Compound & Space group & Functional & Result \\
\hline
AuLa2Zn3 & Fmmm & r2SCAN meta-GGA & NN Zn–Zn separation 2.60 angstrom; closest Au–Zn contact distance 2.70 angstrom; closest La–Zn contact distance 3.23 angstrom; closest La–Au contact distance 3.24 angstrom \\
AlIr3Sc4 & P4/mmm & r2SCAN meta-GGA & closest Sc–Ir contact distance 2.79 angstrom; closest Sc–Al contact distance 2.84 angstrom \\
ordered LaSb0.5As0.5 & R-3m & r2SCAN+rVV10 & closest La–As contact distance 3.12 angstrom; closest La–Sb contact distance 3.24 angstrom \\
BrCl2Gd & C2/m & r2SCAN+rVV10 & closest Gd–Cl contact distance 2.67 angstrom; closest Gd–Br contact distance 2.82 angstrom \\
MnS4Sn & P2/m & r2SCAN+rVV10 & closest Mn–S contact distance 2.38 angstrom; closest Sn–S contact distance 2.54 angstrom \\
Fe7Ni & I4/mmm & r2SCAN meta-GGA & NN Fe–Fe separation 2.47 angstrom; closest Fe–Ni contact distance 2.47 angstrom \\
Al11Ca28 & Imm2 & r2SCAN meta-GGA & closest Ca–Al contact distance 3.12 angstrom \\
HfV2Se6 & C2/m & r2SCAN+rVV10 & closest V–Se contact distance 2.44 angstrom; closest Hf–Se contact distance 2.62 angstrom \\
MgPd4Sb2 & P4/mmm & r2SCAN meta-GGA & closest Pd–Sb contact distance 2.74 angstrom; closest Mg–Pd contact distance 2.75 angstrom \\
C8H12IN3 & P-1 & r2SCAN+rVV10 & closest C–H contact distance 1.08 angstrom; closest C–N contact distance 1.16 angstrom; closest H–I contact distance 2.73 angstrom \\
Ba3Ca4 & I4/mmm & r2SCAN meta-GGA & NN Ca–Ca separation 3.81 angstrom; closest Ba–Ca contact distance 4.17 angstrom \\
Ni5Sb2 & C2/m & r2SCAN meta-GGA & NN Ni–Ni separation 2.55 angstrom; closest Ni–Sb contact distance 2.55 angstrom \\
Ag6Ga2In3 & P-1 & r2SCAN meta-GGA & closest Ag–Ga contact distance 2.66 angstrom; closest Ag–In contact distance 2.81 angstrom \\
Ba4Ir3O10 & Cmce & r2SCAN meta-GGA & closest Ir–O contact distance 1.97 angstrom; closest Ba–O contact distance 2.56 angstrom \\
Ba2In2Mg & C2/m & r2SCAN meta-GGA & NN In–In separation 2.87 angstrom; closest Mg–In contact distance 3.02 angstrom; closest Ba–Mg contact distance 3.58 angstrom; closest Ba–In contact distance 3.64 angstrom \\
Al3Hf3Pd2Rh & P-62m & r2SCAN meta-GGA & closest Pd–Al contact distance 2.54 angstrom; closest Rh–Al contact distance 2.61 angstrom; closest Hf–Rh contact distance 2.72 angstrom \\
C8H16N2O3 & P-1 & r2SCAN+rVV10 & closest H–O contact distance 0.97 angstrom; closest H–N contact distance 1.02 angstrom; closest C–H contact distance 1.09 angstrom; closest C–O contact distance 1.24 angstrom; closest C–N contact distance 1.33 angstrom \\
Fe2O24P6SnTi3 & P1 & r2SCAN+U & closest P–O contact distance 1.50 angstrom; closest Ti–O contact distance 1.89 angstrom; closest Sn–O contact distance 1.99 angstrom; closest Fe–O contact distance 2.11 angstrom \\
Cu9Mn3P7Tb2 & P-6 & r2SCAN meta-GGA & closest Cu–P contact distance 2.34 angstrom; closest Mn–P contact distance 2.48 angstrom; closest Tb–P contact distance 2.89 angstrom \\
AcBaF8K2 & I-4m2 & r2SCAN meta-GGA & closest Ac–F contact distance 2.50 angstrom; closest Ba–F contact distance 2.65 angstrom; closest K–F contact distance 2.72 angstrom \\
F6GaHgRb & P312 & r2SCAN meta-GGA & closest Ga–F contact distance 1.90 angstrom; closest Hg–F contact distance 2.31 angstrom; closest Rb–F contact distance 2.82 angstrom \\
Na3Ca2WO6 & C2/m & r2SCAN+U & closest W–O contact distance 1.93 angstrom; closest Ca–O contact distance 2.31 angstrom; closest Na–O contact distance 2.36 angstrom \\
Ba2LaS3 & C2/m & r2SCAN+rVV10 & closest La–S contact distance 2.96 angstrom; closest Ba–S contact distance 3.09 angstrom \\
CuLi4RhSn2 & P-4m2 & r2SCAN meta-GGA & closest Li–Sn contact distance 2.69 angstrom; closest Rh–Sn contact distance 2.69 angstrom; closest Li–Cu contact distance 2.70 angstrom; NN Li–Li separation 2.70 angstrom \\
C18H17ClFNOS & P2_1 & r2SCAN+rVV10 & closest C–Cl contact distance 1.73 angstrom; closest C–S contact distance 1.80 angstrom \\
ordered Ba0.5Ca0.5F2 & P4/mmm & r2SCAN meta-GGA & closest Ca–F contact distance 2.43 angstrom; closest Ba–F contact distance 2.62 angstrom \\
LiScSiO4 & Pnma & r2SCAN meta-GGA & closest Si–O contact distance 1.60 angstrom; closest Sc–O contact distance 2.06 angstrom; closest Li–O contact distance 2.14 angstrom \\
CrIr2Ti3 & Cmmm & r2SCAN meta-GGA & closest Ti–Cr contact distance 2.55 angstrom; closest Ti–Ir contact distance 2.65 angstrom \\
Ge2LaPt2 & P2_1/m & r2SCAN meta-GGA & closest Pt–Ge contact distance 2.50 angstrom; closest La–Pt contact distance 3.25 angstrom \\
CoRhPt & I4mm & r2SCAN meta-GGA & closest Co–Rh contact distance 2.55 angstrom; closest Co–Pt contact distance 2.64 angstrom \\
CrO6Sr2Zr & I4/m & r2SCAN+U & closest Cr–O contact distance 1.89 angstrom; closest Zr–O contact distance 2.07 angstrom; closest Sr–O contact distance 2.63 angstrom \\
o-B3Ni4 & - & r2SCAN meta-GGA & NN B–B separation 1.78 angstrom; closest Ni–B contact distance 2.01 angstrom \\